Simulation summary

Calculations on TiZr3O (space group Pm-3m, cubic) with HSE06 yield a formation enthalpy of -1.11 eV per atom.